DFT results

Crystal; Symmetry; System; Theory; Largest lasting moment of a d shell in the paramagnet [μB]; Largest instantaneous moment of a d shell [μB]
MnInCu2Se4; I-42m; Co substitutional on Mn, 1 of 4 replaced; PBEsol+DMFT; 4.382; 4.442